Computed values

| formula | method | transition-state C–C bond length for the bond being broken [Å] | modulus of the imaginary harmonic frequency of the transition structure on a rigid slab [1/cm] | total net Bader charge of the adsorbed species in the TS geometry [e] | ZPE correction to the forward barrier [eV] |
|---|---|---|---|---|---|
| the reaction cyclo[C(CC)CCHCHCH]* → CCHCHCHCCC* on Al/Ni-terminated NiAl(110) | rev-vdW-DF2 | 2.26 | 263 | -2.09 | -0.09 |